Simulation summary

HSE06 gives B2 PdCu (space group Pm-3m) a density of states within about 0.4 eV of the Fermi level of 0.374 states/eV per atom.